{"formula": "Bi6MgO4(PO4)4", "sg": "P-1", "xc": "r²SCAN", "average electron effective mass [mₑ]": 1.40}
{"formula": "Na3SmMn3O3(AsO4)3", "sg": "P63/m", "xc": "r2SCAN+U", "average electron effective mass [mₑ]": 2.80}
{"formula": "C10H14CuIS2", "sg": "C2/m", "xc": "r2SCAN+rVV10", "average electron effective mass [mₑ]": 3.50}
{"formula": "Na5Co2O5", "sg": "C2/c", "xc": "r2SCAN+U", "average electron effective mass [mₑ]": 26.00}
{"formula": "Li4GeRuO6", "sg": "C2", "xc": "r²SCAN", "average electron effective mass [mₑ]": 3.60}
{"formula": "Rb2SrSn2Te4", "sg": "C2/m", "xc": "r2SCAN+rVV10", "average electron effective mass [mₑ]": 0.27}
{"formula": "RbKNa2S2", "sg": "P4mm", "xc": "r2SCAN+rVV10", "average electron effective mass [mₑ]": 0.32}
{"formula": "C15H10F2O", "sg": "P-1", "xc": "r2SCAN+rVV10", "average electron effective mass [mₑ]": 3.50}
{"formula": "CsSrBr2Cl", "sg": "P4/mbm", "xc": "r2SCAN+rVV10", "average electron effective mass [mₑ]": 0.39}
{"formula": "GaAlSb2", "sg": "I-42d", "xc": "r2SCAN+rVV10", "average electron effective mass [mₑ]": 0.17}
{"formula": "LaWN3", "sg": "R3c", "xc": "r²SCAN", "average electron effective mass [mₑ]": 1.10}
{"formula": "Ca2PbHfO6", "sg": "P21/c", "xc": "r²SCAN", "average electron effective mass [mₑ]": 0.60}
{"formula": "RaCuCmO2(BO3)", "sg": "P4bm", "xc": "r²SCAN", "average electron effective mass [mₑ]": 1.00}
{"formula": "Bi6SeO12", "sg": "R-3", "xc": "r²SCAN", "average electron effective mass [mₑ]": 1.20}
{"formula": "La2PuO6", "sg": "Immm", "xc": "r²SCAN", "average electron effective mass [mₑ]": 2.30}
{"formula": "Cs4NdPm3Se8", "sg": "R-3m", "xc": "r2SCAN+rVV10", "average electron effective mass [mₑ]": 0.49}